Computed values

At the r²SCAN+U level, melilite-type Ba2MnSi2O7 shows a magnetic moment of 0.0 μB/atom.
According to r²SCAN, a TaTc(100) slab in Pm-3m has a surface energy of 3.4 J/m2.
According to r²SCAN, ThW2SiC in Cmcm has a magnetic moment of 0.0 μB/atom.
According to r²SCAN, Ca2Hf7O16 in R-3 has a static dielectric constant of 18.